DFT results

CF2 adsorbed on Co(0001) bearing a monolayer H overlayer in fcc hollows, molecularly adsorbed at 1.19 per nm²
functional: vdW-DF2
remark: at best metastable, as a reacted form is lower in r2SCAN+rVV10
shortest interfacial C-Co bond, adsorbate C to substrate Co: 1.98 Å